Within r2SCAN, YNiAl2 (space group Cmcm, no. 63) is found to have a magnetic moment of 0.00 μB/atom. CaCu2Sn2 (space group C2/m) was studied in r2SCAN+rVV10, where its magnetic moment equals 0.00 μB/atom. AgZn2GaSe4 (space group I-4) was studied in r2SCANh, where its magnetic moment equals 0.00 μB/atom. Within r2SCAN, Pd2Cu5Ga (space group Pbam, no. 55) is found to have a magnetic moment of 0.00 μB/atom. HgTl5Te2 (space group I4/mcm, no. 140) was studied in r2SCAN, where its magnetic moment equals 0.00 μB/atom. Within r2SCAN, Ca3Nb2O8 (space group R-3m) is found to have a magnetic moment of 0.00 μB/atom. SrCe(PO4)2 (space group C2/m, no. 12) was studied in r2SCAN+rVV10, where its magnetic moment equals 0.00 μB/atom. Hf3NbN4 (space group R-3m) was studied in r2SCAN, where its magnetic moment equals 0.00 μB/atom.